With WC, we obtain for MgZn2Se3 (Imm2) (+1.5% uniaxial strain along [001]) a harmonic average of the effective mass of holes over crystal directions of 0.316 m0, a strain-induced change in total energy of 0.622 meV/atom and a uniaxial stress (+ tensile, − compressive) of 0.556 GPa.